Br2Cu3O4Sr2 (I4/mmm, tetragonal), at 600 K by DFT-r2SCAN => median speed (heat carriers along the best direction) 2.0 km/s, median lifetime (heat carriers along the best direction) 1.9 ps
CoS3Sb (Pnma, orthorhombic), at 300 K by DFT-r2SCAN => median speed (heat carriers along the worst direction) 1.7 km/s, median lifetime (heat carriers along the worst direction) 19 ps
KIn(CO3)2 (R-3), at 300 K by DFT-r2SCAN => median speed (heat carriers along the best direction) 2.3 km/s, median lifetime (heat carriers along the best direction) 5.4 ps
CF2Sc2 (R-3m, rhombohedral), at 300 K by r2SCAN+rVV10 => median speed (heat carriers along the worst direction) 1.9 km/s, median lifetime (heat carriers along the worst direction) 13 ps
tetragonal TlInSe2 (I4/mcm), at 300 K by r2SCAN+rVV10 => median speed (heat carriers along the worst direction) 0.82 km/s, median lifetime (heat carriers along the worst direction) 7.6 ps
ordered AuTe0.5S0.5 (Cm, monoclinic), at 300 K by r2SCAN+rVV10 => median speed (heat carriers along the best direction) 1.3 km/s, median lifetime (heat carriers along the best direction) 21 ps
FSbSrZn (P4/nmm, tetragonal), at 300 K by DFT-r2SCAN (remark: These force constants put the top of the spectrum at 290 cm⁻¹, where frozen waves give 316, so the fit is doubtful) => median speed (heat carriers along the best direction) 1.6 km/s, median lifetime (heat carriers along the best direction) 5.6 ps
strontium chromium selenide SrCr4Se8 (R-3m, rhombohedral), at 600 K by r2SCAN+rVV10 => median speed (heat carriers along the worst direction) 1.1 km/s, median lifetime (heat carriers along the worst direction) 12 ps
mercury molybdenum oxide HgMoO4 (C2/c, monoclinic), at 600 K by DFT-r2SCAN => median speed (heat carriers along the worst direction) 1.2 km/s, median lifetime (heat carriers along the worst direction) 5.0 ps
barium copper chromium selenide BaCuCrSe3 (P21/m, monoclinic), at 300 K by DFT-r2SCAN => median speed (heat carriers along the best direction) 1.5 km/s, median lifetime (heat carriers along the best direction) 11 ps